Calculated properties

transition-state theory on HSE06-D3(BJ)//r2SCAN+rVV10 with a ωB97M-V cluster correction run on α-cristobalite SiO2(101) with 4.9 single silanols per nm², reaction O-H* + SiMe(OMe)3 + H2O → O-SiMe(OMe)2* + MeOH + H2O (first ligand exchange), 1.63 nm² cell (remark: r2SCAN+rVV10 missed its lab check on barriers) finished: decadic logarithm of the unimolecular rate constant (s⁻¹) for reaction of the adsorbed complex at 100 °C = -6.6, decadic logarithm of the unimolecular rate constant (s⁻¹) for reaction of the adsorbed complex at 200 °C = -2.9, decadic logarithm of the unimolecular rate constant (s⁻¹) for reaction of the adsorbed complex at 300 °C = -0.5, decadic logarithm of the unimolecular rate constant (s⁻¹) for reaction of the adsorbed complex at 400 °C = 1.1